Calculated properties

compound, space group, system, method, mean isomer shift δ with respect to CaSnO3 or SnO2 [mm/s]
BaMg4Sn3, P4/mmm, 119Sn Mössbauer spectrum, DFT (r2SCAN), 1.80
Ca3Fe5Sn3O16, No. 6, Sn-119 Mossbauer data, DFT (r2SCAN), 0.26
HfPt12Sn3, No. 123, Sn-119 Mossbauer data, DFT (r2SCAN), 1.42
Sn3Sb2As, I4/mmm, 119Sn Mössbauer spectrum, r2SCAN+rVV10, 2.52
LaZn2Sn2, No. 63, Sn-119 Mossbauer data, DFT (r2SCAN), 2.22
BaSn3Te4, No. 65, Sn-119 Mossbauer data, r2SCAN+rVV10, 3.66
LaCoSn3, No. 65, Sn-119 Mossbauer data, DFT (r2SCAN), 1.92
ErFe6Sn6, No. 63, Sn-119 Mossbauer data, DFT (r2SCAN), 1.76